DFT results

r2SCAN+rVV10 predicts that Ca2CdUS6 (R3) has an occupied S 3p band center relative to the valence band maximum of -1.45 eV.

r2SCAN meta-GGA predicts that NaSCN (No. 62) has a Vzz(N) of -4.07 ×10²¹ V/m², a η of the EFG at N of 0.05, a N quadrupolar coupling constant CQ (absolute value) of 2.01 MHz, a highest-frequency N NQR line of 1.54 MHz, a Vzz(S) of 22.0 ×10²¹ V/m² and a η of the EFG at S of 0.04.

r2SCAN meta-GGA gives KTl2AgF8 (No. 47) a Vzz(Ag) of -4.32 ×10²¹ V/m² and a η of the EFG at Ag of 0.04.

r2SCAN meta-GGA predicts that Sr5ZnGa4 (P4/mmm) has a calculated energy gap of 0.00 eV.

r2SCAN meta-GGA predicts that Ti2CoIr9 (No. 123) has a Vzz(Ti) of -0.35 ×10²¹ V/m², a η of the EFG at Ti of 0.00, a Ti quadrupolar coupling constant CQ (absolute value) of 2.11 MHz, a highest-frequency Ti NQR line of 0.451 MHz, a Vzz(Co) of -2.37 ×10²¹ V/m² and a η of the EFG at Co of 0.00.

r2SCAN meta-GGA gives NiAl3 (No. 63) a Vzz(Ni) of -2.58 ×10²¹ V/m², a η of the EFG at Ni of 0.40, a Ni quadrupolar coupling constant CQ (absolute value) of 10.1 MHz and a highest-frequency Ni NQR line of 5.19 MHz.

r2SCAN meta-GGA gives YZr3Rh4 (R-3m) a reflectivity (450 nm) of 43 %, a reflectivity (550 nm) of 52 %, a reflectivity (633 nm) of 52 % and a reflectivity (650 nm) of 53 %.

r2SCAN meta-GGA gives HfSb (P63/mmc) a real part of the dielectric function at 633 nm of 5.3 and an imaginary part of the dielectric constant at a wavelength of 633 nm of 13.

r2SCAN meta-GGA predicts that SrCuF6 (No. 166) has a normalized volume derivative of the magnetic moment, (V/M)(dM/dV) of 0.00 and a hydrostatic bulk modulus of 65.5 GPa.

r2SCAN+rVV10 predicts that Sr6In2ON (No. 225) has a shortest Sr–N bond length of 2.59 Å, a shortest Sr–O bond length of 2.63 Å and a shortest Sr–In bond length of 3.69 Å.

r2SCAN meta-GGA predicts that SrAu2O4 (No. 88) has an effective mass of electrons of 2.90 m_e.

r2SCAN meta-GGA gives Ca3Th2HfP6 (C2/m) an average QTAIM atomic volume of Ca of 13.9 Å3, an average QTAIM atomic volume of Th of 21.6 Å3, an average QTAIM atomic volume of Hf of 14.2 Å3 and an average QTAIM atomic volume of P of 31.8 Å3.

r2SCAN meta-GGA gives Hf3NiP2 (No. 62) a Vzz(Ni) of -2.68 ×10²¹ V/m², a η of the EFG at Ni of 0.76, a Ni quadrupolar coupling constant CQ (absolute value) of 10.5 MHz and a highest-frequency Ni NQR line of 5.73 MHz.

r2SCAN+rVV10 gives Bi2Se2IBr (No. 156) an effective mass of electrons of 0.46 m_e.

r2SCAN meta-GGA predicts that LaZnAl2 (No. 62) has a Drude plasma frequency of 3.58 eV, a Fermi-surface rms average of vF of 4.73 ×10⁵ m/s, a ρ·λ of 19.3 ×10⁻¹⁶ Ω m², a smallest intraband plasma frequency of 3.22 eV, a largest principal plasma frequency of 4.10 eV and a ρλ along the most favorable axis of 15.1 ×10⁻¹⁶ Ω m².

r2SCAN meta-GGA predicts that MgHfAu2 (No. 123) has a Hf-site μ_spin magnitude (incl. SOC) of 0.32 μB and a total spin moment M_spin with spin–orbit coupling (SOC) of 0.56 μB per formula unit.

r2SCAN+U gives Mg6ZnMnO8 (No. 123) an elastic modulus c11 of 286 GPa, an elastic modulus c12 of 109 GPa, an elastic modulus c13 of 108 GPa, an elastic modulus c33 of 288 GPa, an elastic modulus c44 of 132 GPa and an elastic modulus c66 of 133 GPa.

r2SCAN meta-GGA gives RhAgSn4 (No. 140) a real part of the dielectric function at 633 nm of -4.0 and an imaginary part of the dielectric constant at a wavelength of 633 nm of 30.

r2SCAN meta-GGA gives Zn4InGaO7 (No. 194) a pressure derivative of the band gap of 16.2 meV/GPa, a calculated ∂Eg/∂(ln V) of -2.66 eV, a calculated V(∂Eg^dir/∂V) of -2.66 eV and a hydrostatic bulk modulus of 164 GPa.

r2SCAN meta-GGA predicts that Cr2Pd9Zn (No. 123) has a DOS at EF of 1.18 per eV per atom.

r2SCAN meta-GGA predicts that Ba2PdGa7 (No. 115) has an Im ε_inter at ħω = 3 eV of 14 and an Im ε_inter at ħω = 5 eV of 7.1.

r2SCAN meta-GGA gives Y10Si6B (No. 162) a ⟨q_Bader⟩(Y) of 1.56 e, a ⟨q_Bader⟩(Si) of -2.21 e and a ⟨q_Bader⟩(B) of -2.31 e.

r2SCAN meta-GGA predicts that Ta6Nb5Rh (Immm) has a mean atomic volume of 17.6 Å³ per atom.

r2SCAN meta-GGA gives Ti4Ta3Nb4 (No. 12) a DOS at EF of 1.38 per eV per atom.

r2SCAN meta-GGA gives Y2Zn3Al (No. 69) a Drude plasma frequency of 4.06 eV, a Fermi-surface rms average of vF of 4.98 ×10⁵ m/s, a ρ·λ of 16.1 ×10⁻¹⁶ Ω m², a smallest intraband plasma frequency of 3.92 eV, a largest principal plasma frequency of 4.18 eV and a ρλ along the most favorable axis of 15.2 ×10⁻¹⁶ Ω m².

r2SCAN meta-GGA predicts that HfMnNiAl5 (No. 107) (remark: metallic, and in good metals electrons carry most of the heat) has a ratio of bulk modulus to shear modulus of 1.70, a P-wave velocity VP of 5.91 km/s, a transverse acoustic velocity of 3.39 km/s, a Debye-averaged speed of sound of 3.77 km/s, a characteristic Debye temperature Θ of 457 K and a theoretical minimum κL of 1.2 W/m·K.

r2SCAN+rVV10 predicts that TlCuBr5 (No. 15) has a Cu-site μ_spin magnitude (incl. SOC) of 0.28 μB.

r2SCAN meta-GGA predicts that PdPt3Sb8 (No. 148) has a PDOS(EF) of palladium 4d orbitals per eV per atom of Pd of 0.067, a PDOS(EF) of platinum 5d orbitals per eV per atom of Pt of 0.053, a PDOS(EF) of antimony 5s orbitals per eV per atom of Sb of 0.016 and a PDOS(EF) of antimony 5p orbitals per eV per atom of Sb of 0.14.

r2SCAN+rVV10 shifted to the HSE06 gap gives NiAl2S4 (No. 166) a refractive index n (λ → ∞) of 2.40, an optical permittivity ε_opt of 5.75, an index of refraction n for 589 nm light of 2.58, a Δn (long-wavelength limit) of 0.044, a birefringence value (Δn) at λ = 589 nm of 0.122 and a direct absorption onset at α = 1 μm⁻¹ of 2.51 eV.

r2SCAN meta-GGA predicts that Hf5In3 (No. 123) has a DOS at EF of 0.77 per eV per atom.

r2SCAN meta-GGA predicts that Sr2Ca2Zn3 (R-3m) has an elastic modulus c11 of 47.9 GPa, an elastic modulus c12 of 15.2 GPa, an elastic modulus c13 of 13.8 GPa, an elastic modulus c33 of 36.2 GPa, an elastic modulus c44 of 14.9 GPa and an elastic modulus c14 of 1.3 GPa.

r2SCAN meta-GGA gives MgFe2Rh3 (P4/mmm) a bulk modulus B of 177 GPa.